- Sr2In2Al (C2/m): r²SCAN elastic constant C46 2.4 GPa
- LiCeBrCl4 (C2/m): r²SCAN + SOC valence-band spin-splitting energy 0.00 meV, α (VB spin splitting) 0.00 eV Å, spin splitting of the conduction band 0.00 meV, k-linear conduction-band spin-splitting coefficient 0.00 eV Å